First-principles data

| crystal | system | method | remark | result |
|---|---|---|---|---|
| pristine m-WO3(001) | ordered monolayer of the thiol C10H5F17S (R-SH → RS* + H*, R = 1H,1H,2H,2H-perfluorodecyl, H* on a surface anion), 1.84 molecules per nm², 1 per cell | r2SCAN+rVV10 on rev-vdW-DF2 geometries | not checked against measurements; protons moved, so the layer isn't quite the equation's product | reaction energy per molecule (from the uncoated surface and the gas, negative if favourable) -1.86 eV |
| amorphous In-Ga-Zn oxide (In:Ga:Zn = 1:2:1) | In atom (neighbours O at 2.14, 2.27, 2.28, 2.33 and 2.33 Å; H at 1.79 and 2.40 Å; nearest metal Ga at 3.05 Å; 1.79 Å from the defect) at an O vacancy holding two H (charge 0; as two H on metals; the missing O was bonded to 1 In, 2 Ga and 1 Zn; nearest metals Zn at 1.9 Å, Ga at 2.0 Å, In at 2.2 Å, Ga at 3.0 Å and Ga at 3.2 Å) | r²SCAN | such values missed their lab check, which had only other elements; a learned potential made the glass; includes a lasting rearrangement of the glass | quadrupole coupling C_Q of ¹¹⁵In -363 MHz; field-gradient asymmetry η 0.62 |
| zincblende ZnO with 50% Mg cation substitution | stress-free, one quasi-random Zn24Mg24O48 cell | r2SCAN+rVV10 | - | mean Bader charge of Zn 1.26 e; mean Bader charge of Mg 1.73 e; mean Bader charge of O -1.49 e |
| otherwise clean Si(001)-2×1 | band of the Ge-H stretch of GeH bonded to three Si (one mode per cell) at the reacting site before the step Cl* + H* → HCl(g) (at the two atoms of one dimer (Si-Cl and Ge-H)), 2.4 nm² cell | GGA-PBEsol | not checked against measurements; rough, from few k-points | infrared intensity (per cell, summed over both in-plane directions) 18 km/mol |